Simulation summary

We ran HSE06+D3(BJ) on bis(methylammonium) hexafluorosilicate (space group C2/c, no. 15) (at 3 GPa) (remark: doubtful: this method may have relaxed the cell to another structure than the given one) and found that its lowest optical-branch frequency at the BZ center (negative for an imaginary mode) is 39.54 cm⁻¹. We ran GGA-PBEsol on scandium orthoniobate (space group Cmmm, no. 65) (-0.8% uniaxial strain along [100]) and found that its lowest optical-branch frequency at the BZ center (negative for an imaginary mode) is -125.3 cm⁻¹, its average electronic part of the relative permittivity is 5.819 and its long-wavelength refractive index n$_{∞}$ averaged over polarisation directions is 2.412. We ran r²SCAN+D3(BJ) on C$_{10}$H$_{6}$O$_{6}$ (space group C2/c, no. 15) (at 1.5 GPa) and found that its lowest optical-branch frequency at the BZ center (negative for an imaginary mode) is 65.44 cm⁻¹. We ran PET-OMAD-S (machine-learned potential) on Zn$_{4}$Ag$_{3}$ (space group I4/mmm, no. 139) (remark: doubtful: it relaxed to a cell whose proportions differ from the given one's by over 8%) and found that its lowest optical-branch frequency at the BZ center (negative for an imaginary mode) is 67.21 cm⁻¹. When RuPt$_{4}$Ni$_{3}$ (space group I4/mmm, no. 139) is calculated with GGA-PBEsol, the lowest optical-branch frequency at the BZ center (negative for an imaginary mode) is 85.71 cm⁻¹. We ran PET-OMat-S (machine-learned potential) on Pd$_{5}$Si (space group P-62m, no. 189) and found that its lowest optical-branch frequency at the BZ center (negative for an imaginary mode) is 70.57 cm⁻¹. When LuCuO$_{3}$ (space group R-3c, no. 167) is calculated with SevenNet-l3i5 (machine-learned potential), the lowest optical-branch frequency at the BZ center (negative for an imaginary mode) is -124.5 cm⁻¹. When LaAlGa$_{2}$O$_{6}$ (space group R-3, no. 148) is calculated with MACE-MPA-0 (machine-learned potential), the lowest optical-branch frequency at the BZ center (negative for an imaginary mode) is 89.84 cm⁻¹.